Calculated properties

Formula	Case	Method	Remark	Result
InGaZnO4 (amorphous)	O atom (of a hydroxyl; neighbours Zn at 2.00 Å (which has 4 O), Zn at 2.15 Å (4 O), In at 2.18 Å (6 O); H at 0.979 Å; 0.98 Å from the defect) at interstitial H (charge +1; as a hydroxyl; nearest metals Zn at 2.5 Å, Zn at 2.5 Å, In at 2.6 Å, Zn at 2.7 Å and Ga at 3.1 Å)	LAK ΔSCF on r2SCAN geometries	a learned potential made the glass; includes a lasting rearrangement of the glass; without the cell's charged background, about 0.2 eV higher per unit of positive charge	O 1s chemical shift in binding energy, referenced to the average of all O sites in the defect-free film 1.79 eV
uncovered (0001) face of ruthenium	O atom (in C4H11OSi; bonded to C and Si) of reacted SiMe3(OEt) (split into C4H11OSi (on Ru) and CH3 (on Ru)), surface coverage 0.99 nm⁻²	PBEsol ΔSCF on r2SCAN+rVV10 geometries	not checked against measurements; other products may be lower	core-level O 1s binding-energy shift (relative to O bonded to C and Si in gaseous SiMe3(OEt), after adding the adsorbate-free surface's work function) -0.90 eV